DFT results

compound & space group & theory & remark & formation energy per atom [eV atom⁻¹] \\
\hline
PtTeSe4 & P-1 & optB88-vdW & doubtful: it includes the strain energy of another functional's geometry & -0.12 \\